compound; symmetry; functional; magnetic moment [μB/atom]
SrAl4O7; C2/c; r²SCAN+rVV10; 0.00
Na2SnS2; #60; r²SCAN+rVV10; 0.00
SrAg2SnSe4; #23; r²SCAN+rVV10; 0.00
Ni6GeO8; #225; r²SCAN+U; 0.00